Simulation summary

Compound; Case; Method; Remark; Result
amorphous SiO2 with 4.1 F per nm²; "etch step (*O)2SiF2 + Cl(g) → (*O)SiClF2 + *O• (Cl• breaking the Si-O back bond, from the Si side; once the site has reacted with 1 HF), at a site where one Si atom starts bonded to F at 1.56, F at 1.57, O at 1.60, O at 1.60 Å, 1.45 nm² cell"; transition-state theory on ωB97M-V//r2SCAN+rVV10 with a CCSD(T) cluster correction; "this method missed its lab check on barriers; one patch of a glass that a learned potential made; one site of one small amorphous model; semilocal DFT tends to lower or remove radicals' barriers; the surface is metastable, as it has a lower form; without the halogen atom's spin-orbit coupling"; "log10 of the rate of crossing the barrier in s⁻¹ (from the gas at 1 Torr, per free site, 25 °C) -21.8; log10 of the rate of crossing the barrier in s⁻¹ (from the gas at 1 Torr, per free site, 250 °C) -10.8; log10 of the rate of crossing the barrier in s⁻¹ (from the gas at 1 Torr, per free site, 600 °C) -5.0"
dimerized Si₀.₅Ge₀.₅(100) with OH at the Si end and H at the Ge end of each dimer, on alternating sides of the row; etch step (*Ge)(*GeH)(*Si)Si(OH) + HCl(g) → (*Ge)(*GeH)SiCl(OH) + *SiH (HCl breaking the Si-Si back bond), 1.22 nm² surface cell, reaction at Si breaking its 2.36 Å bond, initial-state bond distances 1.66 Å (O), 2.36 Å (Si), 2.40 Å (Ge) and 2.47 Å (Ge); transition-state theory on RPBE//r2SCAN+rVV10; "r2SCAN+rVV10 missed its lab check on barriers; a lower path may exist; one random arrangement of the alloy"; "log10 of the rate of crossing the barrier in s⁻¹ (from the gas at 1 Torr, per free site, 25 °C) -21.6; log10 of the rate of crossing the barrier in s⁻¹ (from the gas at 1 Torr, per free site, 250 °C) -11.4; log10 of the rate of crossing the barrier in s⁻¹ (from the gas at 1 Torr, per free site, 600 °C) -5.8; log10 of the rate constant of crossing the barrier in s⁻¹ (from the adsorbed state, 25 °C) -13.2"
(100) germanium with a 2×1 dimer reconstruction and every dimer atom singly H-terminated; etch step (*Ge)2(*GeH)GeH + HCl(g) → (*Ge)2(*GeH)GeCl + H2(g) (HCl replacing H), cell area 1.28 nm²; transition-state theory on rev-vdW-DF2//r2SCAN+rVV10; r2SCAN+rVV10 missed its lab check on barriers; "log10 of the rate of crossing the barrier in s⁻¹ (from the gas at 1 Torr, per free site, 25 °C) -10.0; log10 of the rate of crossing the barrier in s⁻¹ (from the gas at 1 Torr, per free site, 250 °C) -4.0; log10 of the rate of crossing the barrier in s⁻¹ (from the gas at 1 Torr, per free site, 600 °C) -0.7; log10 of the rate constant of crossing the barrier in s⁻¹ (from the adsorbed state, 25 °C) -4.0; log10 of the rate constant of crossing the barrier in s⁻¹ (from the adsorbed state, 250 °C) 3.2"
Si(100)-(2×1) surface with every surface dimer terminated by one F per atom; "etch step (*Ge)(*Si)SiF2 + HF(g) → (*Si)SiF3 + *GeH (HF breaking the Si-Ge back bond; once the site has reacted with 1 F2; Ge in place of one of the site's Si neighbours), 1.18 nm² supercell"; transition-state theory on HSE06-D3(BJ)//r2SCAN+rVV10; r2SCAN+rVV10 missed its lab check on barriers; "log10 of the rate of crossing the barrier in s⁻¹ (from the gas at 1 Torr, per free site, 25 °C) -16.7; log10 of the rate of crossing the barrier in s⁻¹ (from the gas at 1 Torr, per free site, 250 °C) -8.4; log10 of the rate of crossing the barrier in s⁻¹ (from the gas at 1 Torr, per free site, 600 °C) -3.9; log10 of the rate constant of crossing the barrier in s⁻¹ (from the adsorbed state, 25 °C) -10.8; log10 of the rate constant of crossing the barrier in s⁻¹ (from the adsorbed state, 250 °C) -1.0"
a-HfO₂ with an areal fluorine density of 6.7×10¹⁴ cm⁻²; ligand transfer F* + BCl3 → Cl* + BFCl2, which hands Cl to a top Hf atom (originally bonded to 5 F and 1 O), 1.19 nm² supercell; transition-state theory on RPBE//r2SCAN+rVV10; "r2SCAN+rVV10 missed its lab check on barriers; a higher saddle may lie on the way; a lower path may exist; much of the barrier may be the way back from a partly reacted state; one patch of a glass that a learned potential made; the barrier may be largely the molecule's release from another site; the surface is metastable, as it has a lower form"; "log10 of the rate of crossing the barrier in s⁻¹ (from the gas at 1 Torr, per free site, 150 °C) -5.8; log10 of the rate of crossing the barrier in s⁻¹ (from the gas at 1 Torr, per free site, 250 °C) -4.4; log10 of the rate of crossing the barrier in s⁻¹ (from the gas at 1 Torr, per free site, 350 °C) -3.4"
β-Si3N4(0001) with 6.0 NH2 and 6.0 NH per nm²; etch step (*N)2(*NH)SiF + H2(g) → (*N)2SiHF···*NH2 (H2 adding across the Si-N back bond (to *NH)), 1.50 nm² cell; transition-state theory on RPBE//r2SCAN+rVV10; r2SCAN+rVV10 missed its lab check on barriers; "log10 of the rate of crossing the barrier in s⁻¹ (from the gas at 1 Torr, per free site, 25 °C) -45.5; log10 of the rate of crossing the barrier in s⁻¹ (from the gas at 1 Torr, per free site, 250 °C) -24.3; log10 of the rate of crossing the barrier in s⁻¹ (from the gas at 1 Torr, per free site, 600 °C) -13.1"
α-AlF₃(011̄2), five-coordinated site; ligand transfer F* + SiHCl(CH3)2 → Cl* + SiHF(CH3)2, which hands Cl to a top Al atom (originally bonded to 5 F), 1.92 nm² supercell; transition-state theory on ωB97M-V//r2SCAN+rVV10; "r2SCAN+rVV10 missed its lab check on barriers; the products lie above the transition state"; "log10 of the rate of crossing the barrier in s⁻¹ (from the gas at 1 Torr, per free site, 250 °C) 4.1; log10 of the rate of crossing the barrier in s⁻¹ (from the gas at 1 Torr, per free site, 350 °C) 3.5; log10 of the rate constant of crossing the barrier in s⁻¹ (from the adsorbed state, 150 °C) 5.1; log10 of the rate constant of crossing the barrier in s⁻¹ (from the adsorbed state, 250 °C) 6.4; log10 of the rate constant of crossing the barrier in s⁻¹ (from the adsorbed state, 350 °C) 7.3"
a-InGaZnO₄ with 6.9 OH/nm²; "reaction O-SiH3* + H2O → O-SiH2(OH)* + H2 (co-reactant's ligand exchange; following O-H* + SiH3(NiPr2) → O-SiH3* + HNiPr2; the grafted Si is bonded to one O of the surface), 1.16 nm² supercell"; transition-state theory on HSE06-D3(BJ)//r2SCAN+rVV10; "r2SCAN+rVV10 missed its lab check on barriers; a higher saddle may lie on the way; one patch of a glass that a learned potential made; the barrier may be largely the molecule's release from another site"; "log10 of the rate of crossing the barrier in s⁻¹ (from the gas at 1 Torr, per free site, 200 °C) -4.9; log10 of the rate of crossing the barrier in s⁻¹ (from the gas at 1 Torr, per free site, 300 °C) -4.1; log10 of the rate of crossing the barrier in s⁻¹ (from the gas at 1 Torr, per free site, 400 °C) -3.5; log10 of the rate constant of crossing the barrier in s⁻¹ (from the adsorbed state, 100 °C) -7.0; log10 of the rate constant of crossing the barrier in s⁻¹ (from the adsorbed state, 200 °C) -2.9; log10 of the rate constant of crossing the barrier in s⁻¹ (from the adsorbed state, 300 °C) -0.2"
2×1 reconstruction of the clean Si(001) surface; "reaction GeH4(g) → GeH3* + H* (dissociative adsorption; GeH3 goes to the Ga atom and H to the Si atom) at the two atoms of one dimer (bare Si and bare Ga), 2.36 nm² supercell"; transition-state theory on r2SCAN+rVV10; this method missed its lab check on barriers; "log10 of the rate of crossing the barrier in s⁻¹ (from the gas at 1 Torr, per free site, 400 °C) 2.7; log10 of the rate of crossing the barrier in s⁻¹ (from the gas at 1 Torr, per free site, 600 °C) 3.0; log10 of the rate of crossing the barrier in s⁻¹ (from the gas at 1 Torr, per free site, 800 °C) 3.3; log10 of the rate of crossing the barrier in s⁻¹ (from the gas at 1 Torr, per free site, 1000 °C) 3.5; log10 of the rate constant of crossing the barrier in s⁻¹ (from the adsorbed state, 400 °C) 9.4; log10 of the rate constant of crossing the barrier in s⁻¹ (from the adsorbed state, 600 °C) 10.2"